film of Cs<sub>2</sub>S(101) [Pnma] on Sb<sub>2</sub>TeSe<sub>2</sub>(0001) [R3m] / r2SCAN+rVV10 with HSE06 band edges / valence offset (film less substrate) 0.534 eV / conduction offset (film less substrate) 3.25 eV
film of SrMoO<sub>4</sub>(001) [I4<sub>1</sub>/a] on Rb<sub>2</sub>S(110) [Fm-3m] / r2SCAN+rVV10 with HSE06 band edges / valence offset (film less substrate) -2.91 eV / conduction offset (film less substrate) -0.691 eV
film of LiBr(100) [Fm-3m] on Ba<sub>2</sub>ZrO<sub>4</sub>(001) [I4/mmm] / r2SCAN+rVV10 with HSE06 band edges / valence offset (film less substrate) -1.36 eV / conduction offset (film less substrate) 0.165 eV
Fm-3m KF(100) on F-43m GaN(110) / r2SCAN+rVV10 with HSE06 band edges / valence offset (film less substrate) -3.78 eV / conduction offset (film less substrate) 1.62 eV
film of HfO<sub>2</sub>(100) [Pca2<sub>1</sub>] on BiVO<sub>4</sub>(010) [C2/c] / r2SCAN+rVV10 with HSE06 band edges / valence offset (film less substrate) -0.779 eV / conduction offset (film less substrate) 2.12 eV
film of Zr<sub>3</sub>GeO<sub>8</sub>(101) [I-42m] on Lu<sub>2</sub>WO<sub>6</sub>(100) [P2/c] / r2SCAN+rVV10 with HSE06 band edges / valence offset (film less substrate) 0.400 eV / conduction offset (film less substrate) 1.37 eV
film of Si<sub>3</sub>Ge(210) [P-4m2] [diamond structure (310)] on Pb<sub>2</sub>ZrTiO<sub>6</sub>(100) [I4mm] [perovskite (110)] / r2SCAN+rVV10 with HSE06 band edges / valence offset (film less substrate) 3.16 eV
film of PbSe(100) [Fm-3m] on SrSe(100) [Fm-3m] / r2SCAN+rVV10 with HSE06 band edges / valence offset (film less substrate) 1.33 eV / conduction offset (film less substrate) -1.30 eV
F-43m ScAuSn(110) on I-42d AgAlTe2(101) / r2SCAN+rVV10 with HSE06 band edges / valence offset (film less substrate) 1.09 eV / conduction offset (film less substrate) -0.721 eV
Fm-3m KCl(110) on P42/mnm TiO2(110), fit 2 / r2SCAN+rVV10 with HSE06 band edges / valence offset (film less substrate) -0.925 eV / conduction offset (film less substrate) 2.29 eV
film of LaLuO<sub>3</sub>(001) [Pnma] on CaCl<sub>2</sub>(010) [Pnnm] / r2SCAN+rVV10 with HSE06 band edges / valence offset (film less substrate) 0.672 eV / conduction offset (film less substrate) 0.183 eV
film of Ag<sub>2</sub>SiS<sub>3</sub>(001) [P2<sub>1</sub>/c] on BaTiO<sub>3</sub>(100) [P4mm] / r2SCAN+rVV10 with HSE06 band edges / valence offset (film less substrate) 2.04 eV / conduction offset (film less substrate) 1.26 eV
film of ZrO<sub>2</sub>(001) [P4<sub>2</sub>/nmc] on RuSe<sub>2</sub>(100) [Pa-3] / r2SCAN+rVV10 with HSE06 band edges / valence offset (film less substrate) -2.33 eV / conduction offset (film less substrate) 2.14 eV
film of BaTiF<sub>6</sub>(01-12) [R-3m] on P<sub>2</sub>O<sub>5</sub>(100) [Pnma] / r2SCAN+rVV10 with HSE06 band edges / valence offset (film less substrate) 0.620 eV / conduction offset (film less substrate) -0.350 eV
Fd-3m Si(100) on R-3m Ba3As2O8(01-12), fit 2 / r2SCAN+rVV10 with HSE06 band edges / valence offset (film less substrate) 4.09 eV / conduction offset (film less substrate) -1.07 eV
film of NaI(100) [Fm-3m] on GeS(100) [Pnma] / r2SCAN+rVV10 with HSE06 band edges / valence offset (film less substrate) -1.03 eV / conduction offset (film less substrate) 1.75 eV